face-centered cubic gold / optB88-vdW / computed VBM–CBM gap: 0.00 eV [measured: band gap = 0 eV (a metal, no gap)]
Ca5As3H [P6_3/mcm], +1% biaxial strain in the (0001) plane / B3LYP / computed VBM–CBM gap: 1.52 eV
TiSi5C6 [P3m1] / PBEsol / computed VBM–CBM gap: 0.93 eV
hexagonal boron nitride / GW (G0W0@PBE) / computed VBM–CBM gap: 5.09 eV [measured: band gap = 6.4 eV (hexagonal, approximate)]